Calculated properties

monoclinic Mg₂Zn₄S₃Te₃ in Cm | GGA-PBEsol | electron band mass 0.18 mₑ
MgCdGe2As4 in I-4 | r²SCAN | volume per atom 25.0 Å³ per atom
4H-Ge (10-10) in P6₃/mmc, 13.9 Å thick hydrogen-passivated film | r2SCAN+D3(BJ) | VBM depth below vacuum 4.39 eV
orthorhombic Co₂Ni₂Si₇Ge in Fmm2, neutral vacancy on the Si sublattice (V_{Si}) (site 3 of 5), 24-site supercell, all Δμ = 0 relative to the elemental phases | GGA-PBE | formation enthalpy 1.97 eV
trigonal K₂PtC₂ (11-20) in P-3m1, slab thickness = 7.6 Å | vdW-DF-C09 | VBM depth below vacuum 2.46 eV
orthorhombic NbWMo₂S₈ in Pmm2 | GFN1-xTB (tight binding) | density of states within about 0.4 eV of the Fermi energy 0.288 states/eV per atom
trigonal Cd₆S₃SeTe₂ in P3m1, neutral vacancy on the Cd sublattice (V_{Cd}) (site 5 of 6), supercell size: 36 atoms | PBEsol+D3(BJ) (remark: doubtful) | total magnetic moment per cell 0.476 μB | maximum site-projected spin moment 0.047 μB
hcp Ni (10-10) in P6₃/mmc, slab thickness = 10.8 Å | GGA-PBE | density of states within about 0.2 eV of the Fermi energy 1.995 states/eV per atom | spin polarisation of the electronic states near the Fermi level -82.75 % | maximum site-projected spin moment 0.708 μB
tetragonal InBiGaAlSb₄ (100) in I-4, slab thickness = 9.6 Å | HSE03 (remark: doubtful: the cell's symmetry or starting geometry may have kept it from a lower structure) | electron affinity χ 4.41 eV
rhombohedral Hf₂CO in R-3m, neutral vacancy on the C sublattice (V_{C}), 28-site supercell, all Δμ = 0 relative to the elemental phases | GGA-PBEsol | formation enthalpy 3.04 eV
monoclinic GaAlO₃ (100), slab thickness = 17.9 Å | GGA-PBEsol (remark: doubtful: it includes the strain energy of another functional's geometry) | surface energy per unit area 0.59 J m⁻²
TlPF6 in R-3m, Pb substituting for Tl, under -1% of biaxial strain in the (0001) plane (on the ordered crystal's own axes), 1 in 4 | GGA-PBEsol | total magnetic moment per cell 1 μB | maximum site-projected spin moment 0.200 μB